{"formula": "H/Si(110)", "case": "reaction GeCl2(g) + H* → GeHCl2* (insertion in a surface bond) at a surface Si atom, periodic surface cell, 1.25 nm²", "xc": "r2SCAN+rVV10", "bond distance of the new Ge-Si bond in the product state [Å]": 2.41, "bond distance of the new Ge-H bond in the product state [Å]": 1.52}